Calculated properties

Within r2SCAN+rVV10, the band of the Si-O stretch of O bonded to Hf and Si (mixed with the Hf-O stretch of O bonded to Hf and Si; one mode per cell) at the reacting site after the step Hf-O-H* + HfCl4 → Hf-O-HfCl3* + HCl (earlier: HfCl4 binds at O-H and loses Cl as HCl, then H2O replaces the grafted group's Cl with OH, releasing HCl (three times)) on α-cristobalite SiO2(101) with 4.9 single silanols per nm² (1.6 nm² cell) (remark: not checked against measurements; the product may have lower forms) is found to have a surface-normal component of the infrared intensity per cell of 310 km/mol.
Within rev-vdW-DF2, the band of the symmetric Sn-H stretch of SnH2 bonded to Ge (one mode per cell) at the reacting site after the step SnH4(g) → SnH3* + H* (at neighbouring atoms of two dimers in one row (bare Si and bare Ge)) on pristine Si(001)(2×1) (computational cell 2.4 nm² in area) (remark: not checked against measurements; the product may have lower forms) is found to have a surface-normal component of the infrared intensity per cell of 70 km/mol.
The band of the antisymmetric deformation of CH3 bonded to C (mixed with the scissor of CH2 bonded to C and N; 4 modes per cell) at the reacting site before the step O-SiH2(NEt2)* + H2O → O-SiH2(OH)* + HNEt2 (earlier: SiH2(NEt2)2 binds at O-H and loses NEt2 as HNEt2) on amorphous InGaZnO4 with 6.9 OH per nm² (1.2 nm² cell) was studied in rev-vdW-DF2 (remark: not checked against measurements; one small patch, and a learned potential made the glass), where its surface-normal component of the infrared intensity per cell equals 4.3 km/mol.
Within r2SCAN+rVV10, the band of the symmetric Si-N stretch of NH bonded to two Si (mixed with the symmetric Si-C stretch of CH3 bonded to Si; rock of CH3 bonded to Si; one mode per cell) at the reacting site after the step N-H* + SiMe2(NMe2)2 → N-SiMe2(NMe2)* + HNMe2 on (0001) face of beta-Si3N4 carrying 6.0 NH2 sites and 6.0 NH sites per nm² (computational cell 1.5 nm² in area) (remark: not checked against measurements; the product may have lower forms; less sure, as it couples to atoms that were held) is found to have a surface-normal component of the infrared intensity per cell of 2.0 km/mol.
Within PBEsol, the band of the scissor of CH2 bonded to C and two Ru (mixed with the antisymmetric deformation of CH3 bonded to C; one mode per cell) at the reacting site after the step ZnEt2 → ZnEt* + Et* on Ru(0001) surface with a (2×2) overlayer of O in hcp hollows at 0.25 ML coverage (computational cell 1.0 nm² in area) (remark: not checked against measurements; the product may have lower forms) is found to have a surface-normal component of the infrared intensity per cell of 3.6 km/mol.